With r²SCAN, we obtain for Sc$_{3}$Zr$_{4}$Hg$_{4}$B$_{12}$ (P$\bar{3}$m1, #164) a volume of 12.8 Å³ per atom.

Calculations on TiNi3-type ThPd$_{3}$ (P6$_{3}$/mmc, #194) with r²SCAN yield a volume of 18.5 Å³ per atom.